Computed values

the gas-phase reaction Ru(C2H5)Cp(CO)2 + cyclo[OSiH2OSiH2] → Ru(OSiH2OSiH2CH2CH3)Cp(CO)2 (second reactant: a molecular model of a siloxane ring of two Si; surface modeled: silica) was studied in transition-state theory with Eckart tunneling on ωB97M-V//ωB97X-D3(BJ) (remark: not checked against measurements; part of the path wasn't followed, so the barrier may be higher), where its log10(k_∞/cm³ molecule⁻¹ s⁻¹) at 100 °C equals -40.0, its log10(k_∞/cm³ molecule⁻¹ s⁻¹) at 200 °C equals -34.7, its log10(k_∞/cm³ molecule⁻¹ s⁻¹) at 300 °C equals -31.3 and its log10(k_∞/cm³ molecule⁻¹ s⁻¹) at 400 °C equals -28.9. the gas-phase reaction Hf(MeCp)2(CH3)2 + HOSiH2OSiH2OH → Hf(OSiH2OSiH2OH)(MeCp)(CH3)2 + MeCpH (second reactant: a molecular model of a pair of neighbouring silanols; surface modeled: silica; MeCpH: 1-methylcyclopentadiene) was studied in transition-state theory with Eckart tunneling on ωB97M-V//ωB97X-D3(BJ) (remark: not checked against measurements; a proton relay through the neighboring OH wasn't searched, and can be far lower; another of the model's groups binds in the highest saddle, which may lie too low; part of the path wasn't followed, so the barrier may be higher), where its log10(k_∞/cm³ molecule⁻¹ s⁻¹) at 100 °C equals -24.3, its log10(k_∞/cm³ molecule⁻¹ s⁻¹) at 200 °C equals -22.8, its log10(k_∞/cm³ molecule⁻¹ s⁻¹) at 300 °C equals -21.9 and its log10(k_∞/cm³ molecule⁻¹ s⁻¹) at 400 °C equals -21.1. Within transition-state theory with Eckart tunneling on ωB97M-V//ωB97X-D3(BJ), the homogeneous gas-phase silylation step MoO2F2 + SiH4 → MoO2(SiH3)F + HF (remark: not checked against measurements) is found to have a log10(k_∞/cm³ molecule⁻¹ s⁻¹) at 100 °C of -36.5, a log10(k_∞/cm³ molecule⁻¹ s⁻¹) at 200 °C of -31.5, a log10(k_∞/cm³ molecule⁻¹ s⁻¹) at 300 °C of -28.1 and a log10(k_∞/cm³ molecule⁻¹ s⁻¹) at 400 °C of -25.7. the abstraction reaction GeH4 + H → GeH3 + H2 in the gas phase was studied in transition-state theory with Eckart tunneling on ωB97M-V//ωB97X-D3(BJ), where its log10(k_∞/cm³ molecule⁻¹ s⁻¹) at 100 °C equals -11.4, its log10(k_∞/cm³ molecule⁻¹ s⁻¹) at 200 °C equals -11.0, its log10(k_∞/cm³ molecule⁻¹ s⁻¹) at 300 °C equals -10.7 and its log10(k_∞/cm³ molecule⁻¹ s⁻¹) at 400 °C equals -10.5. the homogeneous gas-phase ligand-transfer reaction MoOF4 + SiH3N(CH3)2 → MoO(N(CH3)2)F3 + SiH3F was studied in transition-state theory with Eckart tunneling on PBE0-D3(BJ)//ωB97X-D3(BJ) (ωB97X-V for some structures) (remark: not checked against measurements; overstated, as the saddle lies below the reactants), where its log10(k_∞/cm³ molecule⁻¹ s⁻¹) at 100 °C equals -14.4, its log10(k_∞/cm³ molecule⁻¹ s⁻¹) at 200 °C equals -14.7, its log10(k_∞/cm³ molecule⁻¹ s⁻¹) at 300 °C equals -14.8 and its log10(k_∞/cm³ molecule⁻¹ s⁻¹) at 400 °C equals -14.9. the gas-phase ligand exchange Ti(N(CH3)2)3Cp + AlH3 → TiH(N(CH3)2)2Cp + AlH2(N(CH3)2) was studied in transition-state theory with Eckart tunneling on PW6B95-D3(BJ)//ωB97X-D3(BJ) (remark: not checked against measurements; in ωB97M-V at 300 °C it's limited by collisions, so only an upper bound; part of the path wasn't followed, so the barrier may be higher; overstated, as the saddle lies below the reactants), where its log10(k_∞/cm³ molecule⁻¹ s⁻¹) at 100 °C equals -9.4, its log10(k_∞/cm³ molecule⁻¹ s⁻¹) at 200 °C equals -9.3, its log10(k_∞/cm³ molecule⁻¹ s⁻¹) at 300 °C equals -9.3 and its log10(k_∞/cm³ molecule⁻¹ s⁻¹) at 400 °C equals -9.2. the gas-phase reaction SiCl3(CH2CH2CH3) + cyclo[NHSiH2NHSiH2] → SiCl2(CH2CH2CH3)(NHSiH2NHSiH2Cl) (second reactant: a molecular model of a silazane ring of two Si; surface modeled: silicon nitride) was studied in transition-state theory with Eckart tunneling on ωB97M-V//ωB97X-D3(BJ) (remark: not checked against measurements; a structure keeps a stray imaginary mode; part of the path wasn't followed, so the barrier may be higher), where its log10(k_∞/cm³ molecule⁻¹ s⁻¹) at 100 °C equals -20.5, its log10(k_∞/cm³ molecule⁻¹ s⁻¹) at 200 °C equals -19.5, its log10(k_∞/cm³ molecule⁻¹ s⁻¹) at 300 °C equals -18.9 and its log10(k_∞/cm³ molecule⁻¹ s⁻¹) at 400 °C equals -18.5. the gas-phase protolysis Rh(Me-amd)(CO)2 + CH3OH → Rh(CH3O)(CO)2 + HMe-amd (HMe-amd: N,N'-dimethylacetamidine, Me-amd: N,N'-dimethylacetamidinate) was studied in transition-state theory with Eckart tunneling on PW6B95-D3(BJ)//ωB97X-D3(BJ) (remark: the same calculation in ωB97M-V missed its lab check on rates; in ωB97M-V at 300 °C it's limited by the products' separation, so only an upper bound), where its log10(k_∞/cm³ molecule⁻¹ s⁻¹) at 100 °C equals -24.6, its log10(k_∞/cm³ molecule⁻¹ s⁻¹) at 200 °C equals -20.9, its log10(k_∞/cm³ molecule⁻¹ s⁻¹) at 300 °C equals -18.5 and its log10(k_∞/cm³ molecule⁻¹ s⁻¹) at 400 °C equals -17.2. the gas-phase reaction Ru(C2H5)Cp(CO)2 + Si(OH)(CH3)(OSiH3)2 → Ru(OSi(CH3)(OSiH3)2)Cp(CO)2 + C2H6 (second reactant: a molecular model of a silanol beside a methyl; surface modeled: a low-k organosilicate) was studied in transition-state theory with Eckart tunneling on PBE0-D3(BJ)//ωB97X-D3(BJ) (remark: not checked against measurements), where its log10(k_∞/cm³ molecule⁻¹ s⁻¹) at 100 °C equals -47.5, its log10(k_∞/cm³ molecule⁻¹ s⁻¹) at 200 °C equals -41.1, its log10(k_∞/cm³ molecule⁻¹ s⁻¹) at 300 °C equals -36.9 and its log10(k_∞/cm³ molecule⁻¹ s⁻¹) at 400 °C equals -34.0. Within transition-state theory with Eckart tunneling on CCSD(T)//ωB97X-D3(BJ), the insertion reaction SiH3CH3 + SiH2 → CH3SiH2SiH3 in the gas phase (remark: the same calculation in ωB97M-V missed its lab check on rates; in ωB97M-V at 300 °C it's limited by collisions, so only an upper bound; overstated, as the saddle lies below the reactants; may be far slower at low pressure) is found to have a log10(k_∞/cm³ molecule⁻¹ s⁻¹) at 100 °C of -9.3, a log10(k_∞/cm³ molecule⁻¹ s⁻¹) at 200 °C of -9.3, a log10(k_∞/cm³ molecule⁻¹ s⁻¹) at 300 °C of -9.4 and a log10(k_∞/cm³ molecule⁻¹ s⁻¹) at 400 °C of -9.6. the gas-phase reaction Si(CH3)3(N(CH3)2) + Si(OH)(OSiH3)3 → Si(OH)(CH3)3 + Si(OSiH3)3(N(CH3)2) (second reactant: a molecular model of a lone silanol; surface modeled: silica) was studied in transition-state theory with Eckart tunneling on PBE0-D3(BJ)//ωB97X-D3(BJ) (remark: not checked against measurements; part of the path wasn't followed, so the barrier may be higher), where its log10(k_∞/cm³ molecule⁻¹ s⁻¹) at 100 °C equals -30.2, its log10(k_∞/cm³ molecule⁻¹ s⁻¹) at 200 °C equals -27.9, its log10(k_∞/cm³ molecule⁻¹ s⁻¹) at 300 °C equals -26.4 and its log10(k_∞/cm³ molecule⁻¹ s⁻¹) at 400 °C equals -25.2. the gas-phase reaction CH3CH2SH + SiH(NH2)3 → H2 + Si(NH2)3(SCH2CH3) (second reactant: a molecular model of a hydride on nitride; surface modeled: silicon nitride) was studied in transition-state theory with Eckart tunneling on ωB97M-V//ωB97X-D3(BJ) (remark: not checked against measurements), where its log10(k_∞/cm³ molecule⁻¹ s⁻¹) at 100 °C equals -37.5, its log10(k_∞/cm³ molecule⁻¹ s⁻¹) at 200 °C equals -32.9, its log10(k_∞/cm³ molecule⁻¹ s⁻¹) at 300 °C equals -29.9 and its log10(k_∞/cm³ molecule⁻¹ s⁻¹) at 400 °C equals -27.7. the homogeneous gas reaction in which NiCl2 and Si2H6 swap ligands to yield NiHCl and SiH3SiH2Cl was studied in transition-state theory with Eckart tunneling on PW6B95-D3(BJ)//ωB97X-D3(BJ) (remark: not checked against measurements), where its log10(k_∞/cm³ molecule⁻¹ s⁻¹) at 100 °C equals -18.1, its log10(k_∞/cm³ molecule⁻¹ s⁻¹) at 200 °C equals -17.1, its log10(k_∞/cm³ molecule⁻¹ s⁻¹) at 300 °C equals -16.5 and its log10(k_∞/cm³ molecule⁻¹ s⁻¹) at 400 °C equals -16.0. Within transition-state theory with Eckart tunneling on CCSD(T)//ωB97X-D3(BJ), the addition MoOCl4(g) + BCl3(g) → Mo(BCl2O)Cl5(g) (remark: not checked against measurements; may be far slower at low pressure; its basis overbinds saddles with such heavy atoms, so the barrier is probably too low) is found to have a log10(k_∞/cm³ molecule⁻¹ s⁻¹) at 100 °C of -23.3, a log10(k_∞/cm³ molecule⁻¹ s⁻¹) at 200 °C of -21.7, a log10(k_∞/cm³ molecule⁻¹ s⁻¹) at 300 °C of -20.6 and a log10(k_∞/cm³ molecule⁻¹ s⁻¹) at 400 °C of -19.8. the gas-phase ligand exchange SiF4 + AlH(CH3)2 → SiHF3 + Al(CH3)2F was studied in transition-state theory with Eckart tunneling on CCSD(T)//ωB97X-D3(BJ) (remark: not checked against measurements; overstated, as the saddle lies below the reactants), where its log10(k_∞/cm³ molecule⁻¹ s⁻¹) at 100 °C equals -13.4, its log10(k_∞/cm³ molecule⁻¹ s⁻¹) at 200 °C equals -13.6, its log10(k_∞/cm³ molecule⁻¹ s⁻¹) at 300 °C equals -13.8 and its log10(k_∞/cm³ molecule⁻¹ s⁻¹) at 400 °C equals -13.8. the gas-phase reaction HN(CH3)2 + cyclo[CH2SiH2CH2SiH2] → CH3N(CH3)SiH2CH2SiH2CH3 (second reactant: a molecular model of a carbosilane ring of two Si; surface modeled: a low-k organosilicate) was studied in transition-state theory with Eckart tunneling on PBE0-D3(BJ)//ωB97X-D3(BJ) (remark: not checked against measurements), where its log10(k_∞/cm³ molecule⁻¹ s⁻¹) at 100 °C equals -27.9, its log10(k_∞/cm³ molecule⁻¹ s⁻¹) at 200 °C equals -25.1, its log10(k_∞/cm³ molecule⁻¹ s⁻¹) at 300 °C equals -23.2 and its log10(k_∞/cm³ molecule⁻¹ s⁻¹) at 400 °C equals -21.9. Within transition-state theory with Eckart tunneling on ωB97M-V//ωB97X-D3(BJ), the gas-phase oxidative addition of SiH2Cl2 to Rh(CH2CHCH2)(CO)2 to form Rh(CH2CHCH2)(SiH2Cl)Cl(CO)2 (remark: this method missed its lab check on rates; may be far slower at low pressure) is found to have a log10(k_∞/cm³ molecule⁻¹ s⁻¹) at 100 °C of -25.5, a log10(k_∞/cm³ molecule⁻¹ s⁻¹) at 200 °C of -23.4, a log10(k_∞/cm³ molecule⁻¹ s⁻¹) at 300 °C of -22.0 and a log10(k_∞/cm³ molecule⁻¹ s⁻¹) at 400 °C of -20.9. the homogeneous gas reaction in which MoO2I2 and Si2H6 swap ligands to yield MoH(O)2I and SiH3SiH2I was studied in transition-state theory with Eckart tunneling on PW6B95-D3(BJ)//ωB97X-D3(BJ) (remark: not checked against measurements), where its log10(k_∞/cm³ molecule⁻¹ s⁻¹) at 100 °C equals -29.3, its log10(k_∞/cm³ molecule⁻¹ s⁻¹) at 200 °C equals -26.2, its log10(k_∞/cm³ molecule⁻¹ s⁻¹) at 300 °C equals -24.2 and its log10(k_∞/cm³ molecule⁻¹ s⁻¹) at 400 °C equals -22.7. the gas-phase reaction MoH2Cp2 + Si(OH)(OSiH3)3 → MoHCp2(OH) + SiH(OSiH3)3 (second reactant: a molecular model of a lone silanol; surface modeled: silica) was studied in transition-state theory with Eckart tunneling on PW6B95-D3(BJ)//ωB97X-D3(BJ) (remark: not checked against measurements), where its log10(k_∞/cm³ molecule⁻¹ s⁻¹) at 100 °C equals -41.5, its log10(k_∞/cm³ molecule⁻¹ s⁻¹) at 200 °C equals -36.4, its log10(k_∞/cm³ molecule⁻¹ s⁻¹) at 300 °C equals -33.1 and its log10(k_∞/cm³ molecule⁻¹ s⁻¹) at 400 °C equals -30.7. Within transition-state theory with Eckart tunneling on ωB97M-V//ωB97X-D3(BJ), the gas-phase proton-transfer reaction ScCl3 + HCOOH → Sc(HCOO)Cl2 + HCl (remark: this method missed its lab check on rates; in ωB97M-V at 300 °C it's limited by collisions, so only an upper bound; overstated, as the saddle lies below the reactants) is found to have a log10(k_∞/cm³ molecule⁻¹ s⁻¹) at 100 °C of -9.4, a log10(k_∞/cm³ molecule⁻¹ s⁻¹) at 200 °C of -9.4, a log10(k_∞/cm³ molecule⁻¹ s⁻¹) at 300 °C of -9.4 and a log10(k_∞/cm³ molecule⁻¹ s⁻¹) at 400 °C of -9.5. Within transition-state theory with Eckart tunneling on CCSD(T)//ωB97X-D3(BJ), the gas-phase protolysis MoO2Cl2 + CH3CH(CH3)OH → MoO2(CH3CH(CH3)O)Cl + HCl (remark: the same calculation in ωB97M-V missed its lab check on rates; its basis overbinds saddles with such heavy atoms, so the barrier is probably too low) is found to have a log10(k_∞/cm³ molecule⁻¹ s⁻¹) at 100 °C of -17.8, a log10(k_∞/cm³ molecule⁻¹ s⁻¹) at 200 °C of -17.3, a log10(k_∞/cm³ molecule⁻¹ s⁻¹) at 300 °C of -17.0 and a log10(k_∞/cm³ molecule⁻¹ s⁻¹) at 400 °C of -16.8. the gas-phase reaction HfCl4 + HOSiH2OSiH2OH → Hf(OSiH2OSiH2OH)Cl3 + HCl (second reactant: a molecular model of a pair of neighbouring silanols; surface modeled: silica) was studied in transition-state theory with Eckart tunneling on ωB97M-V//ωB97X-D3(BJ) (remark: not checked against measurements; a proton relay through the neighboring OH wasn't searched, and can be far lower; another of the model's groups binds in the highest saddle, which may lie too low; overstated, as the saddle lies below the reactants), where its log10(k_∞/cm³ molecule⁻¹ s⁻¹) at 100 °C equals -9.6, its log10(k_∞/cm³ molecule⁻¹ s⁻¹) at 200 °C equals -9.8, its log10(k_∞/cm³ molecule⁻¹ s⁻¹) at 300 °C equals -10.5 and its log10(k_∞/cm³ molecule⁻¹ s⁻¹) at 400 °C equals -11.2. gas-phase NH3 oxidative addition at the iridium center of [Ir(acac)(CO)2] affording [IrH(acac)(NH2)(CO)2] (acac: acetylacetonate) was studied in transition-state theory with Eckart tunneling on ωB97M-V//ωB97X-D3(BJ) (remark: this method missed its lab check on rates; may be far slower at low pressure), where its log10(k_∞/cm³ molecule⁻¹ s⁻¹) at 100 °C equals -34.5, its log10(k_∞/cm³ molecule⁻¹ s⁻¹) at 200 °C equals -29.9, its log10(k_∞/cm³ molecule⁻¹ s⁻¹) at 300 °C equals -26.7 and its log10(k_∞/cm³ molecule⁻¹ s⁻¹) at 400 °C equals -24.5. the gas-phase protolysis Pt(MeCp)(CH3)3 + HCl → Pt(CH3)3Cl + MeCpH (MeCpH: 1-methylcyclopentadiene) was studied in transition-state theory with Eckart tunneling on ωB97M-V//ωB97X-D3(BJ) (remark: this method missed its lab check on rates; a lower saddle may exist), where its log10(k_∞/cm³ molecule⁻¹ s⁻¹) at 100 °C equals -24.4, its log10(k_∞/cm³ molecule⁻¹ s⁻¹) at 200 °C equals -22.1, its log10(k_∞/cm³ molecule⁻¹ s⁻¹) at 300 °C equals -20.5 and its log10(k_∞/cm³ molecule⁻¹ s⁻¹) at 400 °C equals -19.4.